Calculated properties

hydroxyl-terminated wurtzite ZnO(0001) with bridging OH at a surface density of 5.6 nm⁻², surface Zn atom (bonded to 3 O, and to Br of the adsorbate; 1.1 Å below the adsorbate-free surface's top heavy atom; one of 2 alike) beside the adsorbed product of the step O-H* + SnBr4 → O-SnBr3* + HBr, coverage 0.92 per nm² by r2SCAN ΔSCF on r2SCAN+rVV10 geometries (remark: its lab check passed, but had no case like this; the slab has an unscreened polarization field; the slab's own field lowers the top's lines by roughly 0.2 eV against the substrate's; its calibration, in a metal, may not carry over; the product may have lower forms) -> Zn 2p3/2 binding energy (referenced to the vacuum level of the adsorbate-free surface, calibrated to one measured line) 1024.53 eV